Calculated properties

the reaction Rh(C2H4)F5* → RhF5* + C2H4* on Al/Rh-terminated RhAl(110) by r2SCAN+rVV10//rev-vdW-DF2 (remark: the same calculation in rev-vdW-DF2 missed its lab check; only an estimate, as no saddle converged; further bonds break past the saddle) → activation energy from the adsorbed reactant 1.04 eV
CH3NCH* fragmentation step giving CH3N* + CH* on a TiN(100) slab with an N/Ti mixed termination by optB88-vdW//rev-vdW-DF2 (remark: the same calculation in rev-vdW-DF2 missed its lab check) → activation energy from the adsorbed reactant 1.68 eV
surface reaction CH3C(CH2)(CH3)NH2_ads → CH3C(CH)(CH3)NH2_ads + H_ads on single-crystal Ru(0001) by rev-vdW-DF2 (remark: this method missed its lab check) → activation energy from the adsorbed reactant 0.34 eV
surface reaction CH3C(O)CC(CH2)O_ads → CH3C(O)CC(CH)O_ads + H_ads on single-crystal Mo(110) by optB88-vdW//rev-vdW-DF2 (remark: the same calculation in rev-vdW-DF2 missed its lab check) → activation energy from the adsorbed reactant 0.99 eV
H atom transfer from adsorbed COH to the Al-terminated Al3Ti(110) surface, leaving CO* by rev-vdW-DF2 (remark: this method missed its lab check) → activation energy from the adsorbed reactant 0.68 eV
surface reaction SiCl(CH3)3_ads → Si(CH3)3_ads + Cl_ads on single-crystal Ir(111) by r2SCAN+rVV10//rev-vdW-DF2 (remark: the same calculation in rev-vdW-DF2 missed its lab check) → activation energy from the adsorbed reactant 0.85 eV, energy of the activated complex relative to the reactant in the gas phase 0.03 eV
reaction Ni(dmap)2* → Ni(CH3N(CH3)CHCH(CH3)O)(dmap)* + H* on Si-terminated NiSi2(111), dmap: 1-dimethylamino-2-propoxide by r2SCAN+rVV10//rev-vdW-DF2 (remark: the same calculation in rev-vdW-DF2 missed its lab check) → activation energy from the adsorbed reactant 2.17 eV, energy of the activated complex relative to the reactant in the gas phase 0.45 eV
decomposition of chemisorbed or physisorbed CH2CH to surface-bound C2H2 and H on Co/Si-terminated CoSi(100) by RPBE//rev-vdW-DF2 → activation energy from the adsorbed reactant 1.59 eV